{"formula": "AlN(10-10) surface with each top-layer Al capped by one NH2 and each top-layer N by one H", "case": "band of the N-H stretch of hydrogen-bonded NH bonded to three Al (one mode per cell) at the reacting site before the step N-H* + N-Hf(NH2)3* → (N)2Hf(NH2)2* + NH3 (earlier: HfCl4 binds at N-H and loses Cl as HCl, then NH3 replaces the grafted group's Cl with NH2, releasing HCl (three times)), 0.9 nm² per periodic cell", "xc": "r2SCAN+rVV10", "average length of the bonds undergoing the stretching vibration [Å]": 1.036, "longitudinal interatomic force constant (Cartesian IFC) of the bond [eV/Å²]": 33.8, "hydrogen-bonding distance r(H···N) [Å]": 2.13}
{"formula": "hydroxylated bixbyite-phase Y2O3(111) with 3.1 × 10¹⁴ bridging OH per cm²", "case": "band of the symmetric Si-C stretch of CH3 bonded to Si (one mode per cell) at the reacting site after the step O-H* + SiMe3(NMe2) → O-SiMe3* + HNMe2, 1.9 nm² per periodic cell", "xc": "rev-vdW-DF2", "remark": "the product may have lower forms", "average length of the bonds undergoing the stretching vibration [Å]": 1.890}
{"formula": "α-cristobalite SiO2(101) slab bearing 4.9 single silanols (≡Si-OH) per square nanometer of surface", "case": "band of the O-H stretch of OH bonded to Si (one mode per cell) at the reacting site before the step O-SiMe3* + MgCp2 → O-Mg(C5H5)* + Si(C5H5)Me3 (earlier: SiMe3(NMe2) binds at O-H and loses NMe2 as HNMe2), 1.6 nm² per periodic cell", "xc": "rev-vdW-DF2", "average length of the bonds undergoing the stretching vibration [Å]": 0.974}
{"formula": "Si(100)-(2×1)-H phase with all dimers doubly occupied as H–Si–Si–H", "case": "band of the Si-H stretch of SiH bonded to three Si (3 modes per cell) at the reacting site before the step Si-H* + Hf(NEt2)4 → Si-Hf(NEt2)3* + HNEt2, 1.2 nm² per periodic cell", "xc": "rev-vdW-DF2", "average length of the bonds undergoing the stretching vibration [Å]": 1.505}